DFT results

- low quartz (SiO2), Sc dopant on a Si site, charge 0, spin 1/2, about C1 symmetry, nucleus: O with 1 Si at 1.67 Å and 1 Sc at 2.11 Å, with the most spin: PBEsol on HSE06 geometries (remark: HSE06, which gave the structure, may spread the hole too far) isotropic ¹⁷O hyperfine coupling a -17.9 MHz, axial ¹⁷O hyperfine coupling b (A∥ = a + 2b) -78.3 MHz, quadrupole coupling eQVzz/h of ¹⁷O -7.59 MHz, net spin on the atom (in its Voronoi cell) 0.533 electrons
- HNEt2 adsorbed on bare Cu(111), molecular adsorption, coverage 1.14 nm⁻²: vdW-DF2 shortest bond from adsorbate N to surface Cu 2.30 Å